{"formula": "(110) tetragonal TaWSi4 surface", "sg": "No. 123", "case": "4.6 Å thin film", "xc": "PBEsol", "work function [eV]": 4.51}